In2AsN in P-4m2 / GGA-PBE / energy of mixing from InN and InAs in the F-43m structure: 198.0 meV/atom